Sc₂VPd₃ (space group P2/m) | optB86b-vdW | net magnetic moment μ 0.49 μB/atom
Li₃CeBi₂ (space group P3̄m1) | WC | net magnetic moment μ 0.17 μB/atom
FeBr₄ (space group Cmmm) | rVV10 | net magnetic moment μ 0.00 μB/atom
FeCo3Mn4 (space group Im-3m) | r²SCAN+rVV10 (remark: doubtful) | net magnetic moment μ 1.89 μB/atom
MnNb2O6 (space group C2/m) | PBEsol | net magnetic moment μ 0.56 μB/atom
manganous oxide (MnO) (space group R3m) | HSE06 | net magnetic moment μ 0.00 μB/atom
1T-vanadium(IV) selenide, under biaxial strain of +1.6% in the (0001) plane | HSE06+D3(BJ) | net magnetic moment μ 0.34 μB/atom
η-trimanganese dinitride, under biaxial strain of -1.5% in the (001) plane | HSE06 | net magnetic moment μ 0.00 μB/atom